Simulation summary

r2SCANh run on tetragonal Li2CaAs2 (space group I4/mmm) finished: calculated band gap = 0.13 eV